Formula  Symmetry  System  Method  Remark  Surface energy σ [J/m^2]
PtSn4  Ccce  (010) surface  r2SCAN meta-GGA  -  0.44
ScMoN2 (10-11)  P6_3/mmc  -  r2SCAN meta-GGA  -  1.22
TaReP2 (11-24)  P-6m2  -  r2SCAN meta-GGA  -  1.80
K3TeSeSCl (111)  Pm  -  r2SCAN+rVV10  may be polar  0.32
GaSe2  Pnnm  (130) surface  r2SCAN+rVV10  -  0.33
HfTi2O6 (011)  Pbcn  -  r2SCAN meta-GGA  -  1.21
InSn2Cl5 (111)  I4/mcm  -  r2SCAN+rVV10  -  0.24
Fe5CoB2  Amm2  (115) surface  r2SCAN meta-GGA  -  2.71
hexagonal Li2O2 (10-11)  P6_3/mmc  -  r2SCAN+rVV10  -  1.03
GaAl2Sb3 (33-1)  Cc  -  r2SCAN+rVV10  -  0.74
TaCuSi  I4/mmm  (114) surface  r2SCAN meta-GGA  -  1.83
Sn3Te2Se (100)  Pnma  -  r2SCAN meta-GGA  -  0.11